DFT results

According to HSE03+SOC, Hf3VN4 [Pmm2] has a calculated bandgap energy of 0.00 eV.
According to hybrid DFT (HSE06), InSb [No. 11] has a calculated bandgap energy of 0.00 eV. In experiments on InSb (ZnS type, F-43m), the band gap is 0.17 eV (298 K).